Simulation summary

Q: What does rev-vdW-DF2 give for the reaction Ru(acac)* → Ru* + acac* on Ru(10-15) (acac: acetylacetonate) (remark: this method missed its lab check)?
A: The E$_{TS}$ − E$_{IS}$, with the adsorbed reactant as initial state is 0.53 eV.

Q: What does RPBE//rev-vdW-DF2 give for the reaction CH3CH2CH3* → CH3CHCH3* + H* on Si-terminated tetragonal WSi2(112) (remark: the reactant is unbound in this method, so this means little)?
A: The E$_{TS}$ − E$_{IS}$, with the adsorbed reactant as initial state is 1.63 eV.

Task: estimate the optB88-vdW//rev-vdW-DF2 result for the reaction Hf(N(CH3)2)(NH3)* → Hf(N(CH3)2)* + NH3* on Hf/N-terminated HfN(100) (remark: the same calculation in rev-vdW-DF2 missed its lab check; the program warned about an electronic state).
Answer: E$_{TS}$ − E$_{IS}$, with the adsorbed reactant as initial state 0.86 eV

Task: estimate the optB88-vdW//rev-vdW-DF2 result for scission of CH$_3$CCH$_2$* into CH$_3$CCH* and H* on γ-TiAl(110) terminated by Al (remark: the same calculation in rev-vdW-DF2 missed its lab check).
Answer: E$_{TS}$ − E$_{IS}$, with the adsorbed reactant as initial state 0.31 eV

Task: estimate the RPBE//rev-vdW-DF2 result for the reaction MoH2Cp2* → MoH2(cyclo[CCHCHCHCH])(Cp)* + H* on Si-terminated tetragonal MoSi2(112) precovered with 15.7 Si per nm² (periodic surface cell of 1.65 square nanometres) (remark: the surface itself rearranges; the layer rearranges into a lower form than its reference; an adsorbed state may be short-lived; the barrier may be far too high, as the path may not begin at the reactant's lowest pose; the search may have missed a lower arrangement of the layer; the layer is metastable).
Answer: E$_{TS}$ − E$_{IS}$, with the adsorbed reactant as initial state 2.38 eV

Q: What does RPBE//rev-vdW-DF2 give for AlBrI$_3$(ads) → AlBrI$_2$(ads) + I(ads) on Al-terminated Al$_3$Ta(110) (remark: a bond is so stretched that an adsorbate may be little more than its pieces; an earlier saddle may be higher)?
A: The E$_{TS}$ − E$_{IS}$, with the adsorbed reactant as initial state is 0.04 eV.

Task: estimate the optB88-vdW//rev-vdW-DF2 result for W(CH)_ads → W_ads + CH_ads on tungsten (110) (remark: the same calculation in rev-vdW-DF2 missed its lab check).
Answer: E$_{TS}$ − E$_{IS}$, with the adsorbed reactant as initial state 0.09 eV

Task: estimate the optB88-vdW//rev-vdW-DF2 result for the reaction CCHCO* → CHC* + CO* on Ir(111) (remark: the same calculation in rev-vdW-DF2 missed its lab check).
Answer: E$_{TS}$ − E$_{IS}$, with the adsorbed reactant as initial state 0.67 eV

Q: What does RPBE//rev-vdW-DF2 give for CH_ad → C$_{ad}$ + H_ad on the (111) surface of Ni?
A: The E$_{TS}$ − E$_{IS}$, with the adsorbed reactant as initial state is 1.43 eV.

Q: What does rev-vdW-DF2 give for the reaction CH3CC* → CH2CC* + H* on Al/Rh-terminated RhAl(110) (remark: this method missed its lab check)?
A: The E$_{TS}$ − E$_{IS}$, with the adsorbed reactant as initial state is 1.20 eV.

Q: What does RPBE//rev-vdW-DF2 give for the decomposition CO$_2$* → CO* + O* over MnP-structured RhSi (011), Si termination, axes b < a < c?
A: The E$_{TS}$ − E$_{IS}$, with the adsorbed reactant as initial state is 0.61 eV and the apparent activation energy relative to the gas-phase reactant is 0.53 eV.

Q: What does rev-vdW-DF2 give for the surface dissociation step HCHO* + * → HCO* + H* on Al/Ni-terminated NiAl(110) (remark: this method missed its lab check)?
A: The E$_{TS}$ − E$_{IS}$, with the adsorbed reactant as initial state is 0.73 eV and the apparent activation energy relative to the gas-phase reactant is -0.49 eV.

Q: What does r²SCAN+rVV10//rev-vdW-DF2 give for CH$_3$CH(CH$_3$)NCHCNCH(CH$_3$)CH$_3$(ads) → CH$_3$CH(CH$_3$)NCHCNC(CH$_3$)CH$_3$(ads) + H(ads) on Si-terminated NiSi$_2$(111) (remark: the same calculation in rev-vdW-DF2 missed its lab check)?
A: The E$_{TS}$ − E$_{IS}$, with the adsorbed reactant as initial state is 0.67 eV.

Task: estimate the rev-vdW-DF2 result for Al(CH$_3$)F$_2$(ads) → Al(CH$_3$)F(ads) + F(ads) on Al-terminated RuAl(100) (remark: this method missed its lab check).
Answer: E$_{TS}$ − E$_{IS}$, with the adsorbed reactant as initial state 1.06 eV and apparent activation energy relative to the gas-phase reactant -1.36 eV

Task: estimate the r²SCAN+rVV10//rev-vdW-DF2 result for the loss of one H atom from adsorbed AlH$_3$ to the Mo(110) surface, leaving AlH$_2$* and H* (remark: the same calculation in rev-vdW-DF2 missed its lab check).
Answer: E$_{TS}$ − E$_{IS}$, with the adsorbed reactant as initial state 0.29 eV and apparent activation energy relative to the gas-phase reactant -3.24 eV

Q: What does rev-vdW-DF2 give for AlBr$_2$Cl(ads) → AlBr$_2$(ads) + Cl(ads) on Al-terminated Al$_3$Ti(110) (remark: this method missed its lab check)?
A: The E$_{TS}$ − E$_{IS}$, with the adsorbed reactant as initial state is 0.19 eV and the apparent activation energy relative to the gas-phase reactant is -1.97 eV.

Q: What does optB88-vdW//rev-vdW-DF2 give for the reaction Sc(Me-amd)Cp2* → Sc(cyclo[CCHCHCHCH])(Me-amd)(Cp)* + H* on Al/Sc-terminated Al3Sc(111) (Me-amd: N,N'-dimethylacetamidinate) (remark: the same calculation in rev-vdW-DF2 missed its lab check; a lower path, on which other bonds change too, may exist)?
A: The E$_{TS}$ − E$_{IS}$, with the adsorbed reactant as initial state is 1.06 eV and the apparent activation energy relative to the gas-phase reactant is -0.26 eV.

Q: What does rev-vdW-DF2 give for the SiFI₂* → SiI₂* + F* step on the Si-terminated PtSi(011) slab (axes b < a < c) (remark: this method missed its lab check)?
A: The E$_{TS}$ − E$_{IS}$, with the adsorbed reactant as initial state is 0.57 eV.

Q: What does rev-vdW-DF2 give for the reaction Cu(CH3C(CH2)CH3)* → Cu* + CH3C(CH2)CH3* on Al-terminated θ-CuAl2(001) (remark: this method missed its lab check; the saddle has no imaginary mode on a rigid slab; the saddle is mainly another motion than the bond's breaking)?
A: The E$_{TS}$ − E$_{IS}$, with the adsorbed reactant as initial state is 0.83 eV.

Task: estimate the r²SCAN+rVV10//rev-vdW-DF2 result for the fragmentation of surface-bound SiH$_2$N(CH$_3$)$_2$ into N(CH$_3$)$_2$ and SiH$_2$ adsorbates on ZrSi$_2$(021) (Si as the terminating layer, unit cell edges c < a < b) (remark: the same calculation in rev-vdW-DF2 missed its lab check).
Answer: E$_{TS}$ − E$_{IS}$, with the adsorbed reactant as initial state 0.53 eV

Q: What does r²SCAN+rVV10//rev-vdW-DF2 give for Si$_2$Cl$_6$(ads) → 2 SiCl$_3$(ads) on CoSi(100) with Co/Si termination (remark: the same calculation in rev-vdW-DF2 missed its lab check; the slab's lower magnetic state isn't used)?
A: The E$_{TS}$ − E$_{IS}$, with the adsorbed reactant as initial state is 0.35 eV and the apparent activation energy relative to the gas-phase reactant is -1.51 eV.

Q: What does RPBE//rev-vdW-DF2 give for Mo(HI)(NH)* → Mo(NH)* + HI* on the Mo/N-terminated β-Mo$_2$N(001) surface?
A: The E$_{TS}$ − E$_{IS}$, with the adsorbed reactant as initial state is 0.32 eV.

Q: What does rev-vdW-DF2 give for the reaction cyclo[CH(SiI3)CHCHCHCH]* → (Cp)* + SiI3* on Ru/Si-terminated CsCl-type RuSi(110) (remark: this method missed its lab check)?
A: The E$_{TS}$ − E$_{IS}$, with the adsorbed reactant as initial state is 0.67 eV and the apparent activation energy relative to the gas-phase reactant is -0.93 eV.

Q: What does RPBE//rev-vdW-DF2 give for scission of surface-bound Ir(C$_2$H$_5$)F$_5$ into surface-bound IrF$_5$ and C$_2$H$_5$ on the Al/Ir termination of IrAl(110) (remark: only an estimate, as no saddle converged)?
A: The E$_{TS}$ − E$_{IS}$, with the adsorbed reactant as initial state is 1.23 eV.

Task: estimate the r²SCAN+rVV10//rev-vdW-DF2 result for the loss of one H atom from adsorbed CH$_3$CH to the Rh(211) surface, leaving CH$_2$CH* and H* (remark: the same calculation in rev-vdW-DF2 missed its lab check; the slab's lower magnetic state isn't used).
Answer: E$_{TS}$ − E$_{IS}$, with the adsorbed reactant as initial state 0.29 eV

Task: estimate the optB88-vdW//rev-vdW-DF2 result for COH(ads) → OH(ads) + C(ads) on Si-terminated TaSi$_2$(10$\bar{1}$2) (remark: the same calculation in rev-vdW-DF2 missed its lab check).
Answer: E$_{TS}$ − E$_{IS}$, with the adsorbed reactant as initial state 0.59 eV

Q: What does rev-vdW-DF2 give for the reaction SiCl2N(C(CH3)(NCH3))(CH3)* → SiClN(C(CH3)(NCH3))(CH3)* + Cl* on Si-terminated CoSi2(111) (remark: this method missed its lab check)?
A: The E$_{TS}$ − E$_{IS}$, with the adsorbed reactant as initial state is 0.62 eV.

Q: What does rev-vdW-DF2 give for the reaction SiFI3* → SiFI2* + I* on Ni-terminated δ-Ni2Si(100) (axes b < a < c) (remark: this method missed its lab check)?
A: The E$_{TS}$ − E$_{IS}$, with the adsorbed reactant as initial state is 0.12 eV and the apparent activation energy relative to the gas-phase reactant is -1.67 eV.

Q: What does rev-vdW-DF2 give for SiI$_2$N(CH$_3$)$_2$(ads) → N(CH$_3$)$_2$(ads) + SiI$_2$(ads) on TiSi(210) (Si termination, cell axes b < c < a) (remark: this method missed its lab check; the barrier may be too low, as DFT didn't follow the whole path)?
A: The E$_{TS}$ − E$_{IS}$, with the adsorbed reactant as initial state is 1.40 eV.

Task: estimate the r²SCAN+rVV10//rev-vdW-DF2 result for the elementary step *HF → *F + *H on Co(0001) (remark: the same calculation in rev-vdW-DF2 missed its lab check).
Answer: E$_{TS}$ − E$_{IS}$, with the adsorbed reactant as initial state 0.47 eV and apparent activation energy relative to the gas-phase reactant 0.25 eV